Computed values

r2SCAN+rVV10 predicts that the reaction C5H13O2Si* + H2 → C5H14O2Si + H* at a full inhibitor layer of trimethoxy(propyl)silane (bound by Si(nPr)(OMe)3 + H* → SiC5H13O2* + CH4O; 1.8 per nm²) on O-terminated TiN(111) with 1 ML O on the sites of the next N layer and H on 1/3 of the O atoms (1.62 nm² supercell) has a dTS(Si–H) of the bond formed in the reaction of 1.76 Å, a dTS(H–O) of the bond formed in the reaction of 1.47 Å, a H-H separation in the transition state, bond broken in the reaction of 0.85 Å, a dTS(Si–O) of the bond cleaved in the reaction of 2.42 Å and a lower bound on the magnitude of the imaginary vibrational frequency at the transition state of 630 cm^-1.